Calculations on the (110) surface of Ba3Ca (P4/mmm) (6.8 Å film) with optB88-vdW yield a DOS near EF (about ±0.2 eV) of 1.495 states/eV per atom.